First-principles data

| Crystal | Symmetry | Case | Functional | Remark | Total magnetic moment per atom [μ_B/atom] |
|---|---|---|---|---|---|
| hexagonal Cu2NCl | P-6m2 | - | r2SCAN+rVV10 | - | 0.0 |
| trigonal Mn2Fe3Al4 | P-3m1 | at 12 GPa | PBEsol+SOC | - | 1.1 |
| orthorhombic VSe (vanadium monoselenide) | Cmcm | - | PBE0-1/3 | - | 0.0 |
| TaFeNi2 | P4/mmm | - | AM05 | - | 0.2 |
| ZnLa2MnO6 | R-3 | - | r2SCAN+rVV10 | - | 0.3 |
| Mn2Ir5Rh5 | Pmmm | +4.5% shear strain between [010] and [100] | vdW-DF-C09 | - | 0.3 |
| Sr3NiPtO6 | R-3c | - | r²SCAN | - | 0.2 |
| orthorhombic VS3 | Cmcm | lattice fixed to that of NbS3 | rVV10 | - | 0.2 |
| monoclinic Ca2CrNbO6 | C2/m | - | PBEsol | - | 0.3 |
| wolframite-type manganese molybdate | - | - | PBEsol | not the ground state | 0.8 |
| rhombohedral MgVF6 | R-3 | - | GAM | - | 0.1 |
| tetragonal MnFe2Ga | P4/mmm | - | LDA | - | 1.4 |
| monoclinic Ag2Sb2MnSe6 | C2/m | - | PBEsol | - | 0.3 |
| tetragonal Ti2CrIr2NiIn2 | P-4m2 | - | LDA | - | 0.1 |
| trigonal CsMnFeO6 | P-31m | - | TPSS | not the ground state | 0.4 |
| tetragonal Ti3VRh4 | I4/mmm | - | r²SCAN | - | 0.3 |